Simulation summary

## 4H-SiC in P63mc, F on C's site, 4H polytype, hexagonal (h) C site, charge -1, F relaxed off the site
HSE results
remark: from a small supercell, whose images affect the defect strongly
F–Si distance (4th nearest Si among the neighbors of F and of its original site): 2.51 Å
longitudinal spring constant between fluorine and its 4th nearest silicon atom among the neighbors of its relaxed and initial positions: 1.4 eV/Å²